DFT results

Compound  Symmetry  Functional  Largest Stoner factor
V5Al2C3  R-3m  linear response in LDA  0.58